{"formula": "cubic molybdenum", "sg": "Im-3m, No. 229", "case": "free-standing 1.1 nm thick (100) film, 7 atomic layers, with 10.1 F atoms/nm² adsorbed in an ordered layer on the top face", "xc": "r²SCAN", "relaxed interlayer spacing (layers 1 and 2 from the top) [Å]": 1.533, "relaxed interlayer spacing (layers 2 and 3 from the top) [Å]": 1.575, "relaxed interlayer spacing (layers 3 and 4 from the top) [Å]": 1.562}
{"formula": "CoSi2", "sg": "Fm-3m", "case": "free-standing 1.13 nm thick (110) film, 6 atomic layers, with 5 O atoms/nm² adsorbed in an ordered layer on the top face", "xc": "r²SCAN", "relaxed interlayer spacing (layers 1 and 2 from the top) [Å]": 1.852, "relaxed interlayer spacing (layers 2 and 3 from the top) [Å]": 1.893, "relaxed interlayer spacing (layers 3 and 4 from the top) [Å]": 1.871}
{"formula": "hexagonal osmium", "sg": "P6₃/mmc, No. 194", "case": "free-standing 3.09 nm thick (10-10) film, 26 atomic layers, both faces Os-terminated and cut 0.79 Å above the next layer", "xc": "r²SCAN", "remark": "magnetic here, unlike the bulk, perhaps spuriously", "relaxed interlayer spacing (layers 1 and 2 from the top) [Å]": 0.661, "relaxed interlayer spacing (layers 2 and 3 from the top) [Å]": 1.583, "relaxed interlayer spacing (layers 3 and 4 from the top) [Å]": 0.780}
{"formula": "cubic silver", "sg": "Fm-3m, No. 225", "case": "free-standing 1.42 nm thick (111) film, 6 atomic layers", "xc": "r²SCAN", "relaxed interlayer spacing (layers 1 and 2 from the top) [Å]": 2.355, "relaxed interlayer spacing (layers 2 and 3 from the top) [Å]": 2.353, "relaxed interlayer spacing (layers 3 and 4 from the top) [Å]": 2.350}